DFT results

initially clean Ru(10-10) with 6.5 O atoms added per nm², recoil ejection of O from the surface, single trajectory, topmost O bonded to 3 Ru atoms of the slab and given 6.101 eV of kinetic energy along the outward normal, 0.92 nm² supercell, T = 0 K by r2SCAN molecular dynamics => backward pull on the O atom 6.56 fs into the trajectory 4.54 eV/Å, backward pull on the O atom 14.88 fs into the trajectory 2.85 eV/Å, backward pull on the O atom 25.95 fs into the trajectory 1.70 eV/Å, backward pull on the O atom 39.97 fs into the trajectory 0.97 eV/Å, backward pull on the O atom 62.83 fs into the trajectory 0.38 eV/Å